Calculated properties

Within r²SCAN+rVV10, the etch step Cl2(g) → Cl (on 1 As) + Cl (on 1 Ga) (Cl2 breaking its Cl-Cl bond) on clean In$_{0.5}$Ga$_{0.5}$As(110) (in-plane cell area of 1.46 nm²) (remark: the alloy is an ordered stand-in; so low a frequency is only rough) is found to have a lower limit for the imaginary reaction-coordinate frequency of the activated complex of 73 cm^-1. Within r²SCAN+rVV10, the reaction O-Si(OH)(OEt)2* + H2O → O-Si(OH)2(OEt)* + EtOH (co-reactant's ligand exchange; following O-H* + Si(OEt)4 → O-Si(OEt)3* + EtOH and then O-Si(OEt)3* + H2O → O-Si(OH)(OEt)2* + EtOH; the grafted Si is bonded to one O of the surface) on hydroxylated α-cristobalite SiO$_2$(101) (single silanols, 4.9 OH/nm²) (simulation cell of area 1.63 nm²) is found to have a lower limit for the imaginary reaction-coordinate frequency of the activated complex of 609 cm^-1.